PET-MAD-S 1.6 (machine-learned potential) run on A15 V3Sn [Pm-3n], Ir-for-vanadium substitution, 1-in-24 replacement finished: substitutional energy = -0.56 eV
GGA-PBEsol run on L12-ordered AgCu3 (111) surface, 8.6 Å thin film finished: mean density of states in a window of roughly ±0.2 eV centred on EF = 0.275 states/eV per atom